First-principles data

Formula & System & Functional & Shortest nonbonded H···H distance between adsorbate and surface [Å] & Largest change in d(Br–H) from the free to the adsorbed molecule [Å] \\
\hline
HBr adsorbed on H-terminated Ge(110), with one H on each top Ge atom & undissociated, 0.74 molecules/nm² & r²SCAN+rVV10 & 1.77 & 0.014 \\